Calculated properties

Task: estimate the transition-state theory on optB88-vdW//r2SCAN+rVV10 result for the reaction O-H* + HfCp(NMe2)3 → O-Hf(C5H5)(NMe2)2* + HNMe2 (HfCp(NMe2)3 = (cyclopentadienyl)tris(dimethylamido)hafnium) at a full inhibitor layer of 1,2,4-triazole (bound by triazole + OH* → C2H2N3* + H2O; 4.2 per nm²), less one molecule per cell, on amorphous HfO$_{2}$ with 6.7 OH/nm² (at a gas pressure of 10 Pa, in a 1.19 nm² simulation cell) (remark: not checked against measurements; a surface atom is drawn up, over an unknown barrier; from a constrained structure, not a true saddle; one patch of a glass that a learned potential made; the top may be a constrained point on the way into the layer; with estimated vibrations).
Answer: Arrhenius activation energy at 250 °C, relative to the adsorbed state 1.28 eV, log k (base 10, k in s⁻¹) for the surface reaction from the adsorbed state at 250 °C -3.1, log10 of the backward rate constant (s⁻¹) at 250 °C 2.0 and log10 of the reaction probability per surface collision at 250 °C -11.6